Computed values

Q: What does ωB97M-V/SMD//B3LYP-D4 with no outer waters give for [In(C6H5N3)2(H2O)4]3+ in water (octahedral, singlet, ligand bound by 2 ring N, protonated at ring N ×2; ligand, in any protonation state: benzotriazole)?
A: The ε_HOMO is -9.513 eV, the ε_LUMO (orbital may be diffuse) is -0.085 eV, the continuum solvation energy is -1567.9 kJ/mol and the dipole moment (origin at the center of mass) is 11.82 D.

Q: What does r2SCAN+rVV10//rev-vdW-DF2 give for RuF3 adsorbed on Al/Ru-terminated RuAl(110) (remark: the same calculation in rev-vdW-DF2 missed its lab check; the slab's lower magnetic state isn't used)?
A: The surface binding energy of the adsorbate, Eb (negative if bound) is -5.24 eV and the formation energy, ΔE_form, using solid Ru, HF gas and H2 gas as references is -1.23 eV.

Task: estimate the B3LYP-D4/C-PCM result for the aqueous cleavage of the Si-C bond of Si(OH)2-CH2 in the ring Si(OH)2CH2(SiH2CH2) (a cluster model of SiC or SiCO) by acid hydrolysis with H3O⁺ (3 further explicit waters, etchant at 1 mol/L, direct path with no adduct) (remark: this method missed its lab check; probably too high, as the hydronium must stay beside the bond).
Answer: rise in G at 25 °C evaluated between the same two points as the ωB97M-V barrier 111.1 kJ/mol

Q: What does HISS give for interstitial O near the interface of SiO2 on the polar faces of 4H-SiC (0.6 Å into the amorphous SiO2 from interface 2, the C face, (000-1), of 4H-SiC against SiO2, bonded to 1 C + 2 Si at charge +2, bonded to 2 Si at charge -2) (remark: one site in one model; its depth differs with its charge; the same calculation in HSE06 missed its lab check)?
A: The effective correlation energy U_eff at charge state +1 is -1.75 eV.

Q: What does r2SCAN meta-GGA give for an O atom (bonded to 1 In and 2 Ga at 1.80 to 2.16 Å) in amorphous indium gallium zinc oxide with an atomic ratio of In:Ga:Zn = 1:4:1 (no defects, quench #8) (remark: such values missed their lab check; a learned potential made the glass)?
A: The ¹⁷O NMR quadrupolar coupling parameter C_Q is 5.50 MHz and the EFG asymmetry parameter η is 0.62.

Task: estimate the r2SCAN+rVV10 result for the etch step (*O)2Si(OH)2 + H2O(g) + H2O(g) → (*O)Si(OH)3 + *OH + H2O(g) (H2O breaking the Si-O back bond, with a second H2O as the proton's relay; once the site has reacted with 1 H2O) on amorphous Si2N2O with 1.7 NH2, 3.4 OH and 3.4 NH per nm² (at the Si that starts bonded to O at 1.61, O at 1.62, O at 1.64 and O at 1.65 Å, whose 1.65 Å bond breaks, 1.18 nm² cell) (remark: its edge-sharing tetrahedra may be unusually reactive; one patch of a glass that a learned potential made; one site of one small amorphous model; the reference surface relaxed to a lower form; the surface is metastable, as it has a lower form).
Answer: length of the newly formed Si–O bond in the product 1.65 Å and length of the newly formed O–H bond in the product 0.97 Å

Q: What does r2SCAN meta-GGA give for a Tc-on-Si substitution in β-Si3N4 (overall spin moment 0 μB when the defect charge is -1, 1 μB when it is -2)?
A: The mass-weighted lattice relaxation ΔQ between the -1 and -2 charge states is 2.40 amu^½ Å and the maximum displacement of any atom between the q = -1 and q = -2 geometries is 0.23 Å.

Task: estimate the DD-r2SCAN result for C on O's site in alpha-Al2O3 in R-3c (net spin 1 μB at charge -1 and 0 μB at charge -2, in a metastable form at charge -2) (remark: such values missed their lab check).
Answer: relaxation energy in charge state -1, from the equilibrium geometry of charge state -2 1.39 eV, Huang-Rhys parameter for charge state -1, from the relaxed geometry of charge state -2 18, effective phonon energy ħΩ in charge state -1, along the -1/-2 configuration coordinate 69 meV, relaxation energy in charge state -2, from the equilibrium geometry of charge state -1 1.37 eV, Huang-Rhys parameter for charge state -2, from the relaxed geometry of charge state -1 18 and effective phonon energy ħΩ in charge state -2, along the -1/-2 configuration coordinate 69 meV